Simulation summary

When Mn2InGa [P4/mmm] is calculated with rev-vdW-DF2, the atomic volume is 14.7 Å3/atom.
We ran DFT (PBEsol) on ZrPd2 [#139] (on the lattice of TiPd2) (remark: without LO-TO splitting) and found that its highest Γ-point phonon frequency is 216 1/cm.
We ran DFT (PBEsol) on Ti3Rh5 [#123] and found that its electronic density of states near the Fermi level (within about 0.2 eV) is 0.866 states/eV per atom.
We ran RPA@r²SCAN on Nb2Cu3Ag [#187] and found that its formation energy is 0.08 eV atom⁻¹.
When Na3HF2 [#71] is calculated with DFT (PBEsol), the bulk modulus B is 38 GPa.
When Ca2NI [#194] (+2% biaxial strain in the (10-10) plane) is calculated with r²SCAN+D3(BJ)-ATM, the strain energy per atom is 6.466 meV per atom and the mean biaxial stress (tension positive) is 2.230 GPa.
When K3Na6As2P [Immm] (-3% biaxial strain in the (010) plane) is calculated with hybrid DFT (HSE06), the calculated direct band gap is 1.452 eV, the strain energy per atom is 6.498 meV per atom and the mean biaxial stress (tension positive) is -1.481 GPa.
When BaHBrCl [#6] (+0.5% biaxial strain in the (001) plane) is calculated with HSE06+BSE, the refractive index at 589 nm including excitonic effects is 1.939.
We ran PET-OMAD-S (machine-learned potential) on MgCdHgTe3 [#115] (remark: without LO-TO splitting) and found that its highest Γ-point phonon frequency is 266 1/cm.
We ran DFT (PBEsol) on Sr2LiSi [Amm2] (remark: without LO-TO splitting) and found that its highest Γ-point phonon frequency is 416 1/cm.
In the lab, Ta2O5 (phase not stated) at ambient pressure shows a band gap of 4.0 eV (approximate). We ran DFT (r2SCAN) on Ta2O5 [Pmmn] (at 5 GPa) and found that its calculated Eg is 2.68 eV.
When SrMgCuGa [#160] is calculated with MACE-MPA-0 (machine-learned potential), the c44 is 17.34 GPa, the Poisson's ratio (Voigt–Reuss–Hill average) is 0.271, the vL (polycrystal) is 3.753 km/s, the transverse elastic wave velocity in the polycrystal is 2.104 km/s and the ΘD (elastic) is 237.9 K.